Simulation summary

formula, case, method, remark, ligand-uptake reaction energy [eV]
amorphous Al2O3 with 7.2 F per nm², "reaction Al* + CO(g) → Al(CO)* at a top Al atom (originally bonded to 2 O and 2 F), 1.11 nm² cell", RPBE//r²SCAN+rVV10, "not checked against measurements; a state may be metastable; one patch of a glass that a learned potential made; the surface is metastable, as it has a lower form", 0.40
clean (010) facet of β-Ga2O3, "reaction Ga(CF3COO)* + CF3COOH(g) → Ga(CF3COO)2* + H* (on O) at a top Ga atom (originally bonded to 3 O), 1.37 nm² cell", HSE06-D3(BJ)//r²SCAN+rVV10, "not checked against measurements; a state may be metastable; the surface is metastable, as it has a lower form", -2.96